## an N vacancy with added 2 H near the interface of Al2O3 on GaN(0001), 1.5 Å into the GaN from interface 1, the Ga face, (0001), of GaN against Al2O3
hybrid DFT (HSE06) results
remark: one site in one model; the passivant doesn't stay bonded at the defect; the defect moves or rebonds away from this site; its depth differs with its charge
integrated spin density in charge state +5: 0.00 μ_B

## the reaction MoOCl4(g) + 4/7 (CH3)2NNH2(g) → Mo(s) + 4/7 HCN(g) + 4/7 CO(g) + 2/7 N2(g) + 3/14 O2(g) + 4 HCl(g)
ωB97M(2) with measured sublimation enthalpies results
remark: the same calculation in ωB97M-V missed its lab check
298 K reaction enthalpy: 1.79 eV